{"formula": "Ag₂CuSbSe₄", "sg": "I4̄2m", "xc": "PET-OMat-S (machine-learned potential)", "remark": "without LO-TO splitting", "top zone-centre optical mode [cm⁻¹]": 191}
{"formula": "Fr₂CdH₄", "sg": "I4/mmm", "xc": "r2SCAN+D3(BJ)", "cell volume per atom [A^3/atom]": 20.8}
{"formula": "V₂Mn₃", "sg": "I4/mmm", "case": "fixed V₂Ru₃ cell", "xc": "PET-OMat-S (machine-learned potential)", "lowest q = 0 optical phonon frequency ν_opt (minus sign if imaginary) [cm⁻¹]": 127.1}
{"formula": "SrBi2S4", "sg": "Cmcm", "xc": "DFT-HSE06", "theoretical energy gap [eV]": 1.58}
{"formula": "CuSnO₂", "sg": "P6₃/mmc", "xc": "DFT-r2SCAN", "remark": "without LO-TO splitting", "top zone-centre optical mode [cm⁻¹]": 517}
{"formula": "Ti₂SiSn", "sg": "I4̄m2", "xc": "DFT-HSE06", "cell volume per atom [A^3/atom]": 16.6}
{"formula": "Ba₂SrGa₂O₆", "sg": "C2/m", "xc": "DFT-r2SCAN", "remark": "without LO-TO splitting", "top zone-centre optical mode [cm⁻¹]": 754}
{"formula": "Ta₅NbRh₂", "sg": "P4̄m2", "xc": "DFT-r2SCAN", "cell volume per atom [A^3/atom]": 17.0}
{"formula": "RbLa₂TlSe₄", "sg": "P6̄m2", "case": "fixed RbY₂TlSe₄ cell", "xc": "DFT (LDA)", "theoretical energy gap [eV]": 1.44}
{"formula": "IrGa2", "sg": "Immm", "xc": "MS2", "near-Fermi-level density of states (DOS, window half-width ≈ 0.4 eV) [states/eV per atom]": 0.412}
{"formula": "Nb₅Fe", "sg": "Cmmm", "case": "fixed V₅Fe cell", "xc": "DFT-PBEsol", "remark": "without LO-TO splitting", "top zone-centre optical mode [cm⁻¹]": 393}
{"formula": "Sb4SeTe5", "sg": "C2/m", "xc": "SevenNet-0+D3(BJ) (machine-learned potential)", "shear modulus (VRH average) [GPa]": 11.49, "VRH Young's modulus [GPa]": 31.63, "Hill-averaged Poisson ratio": 0.376}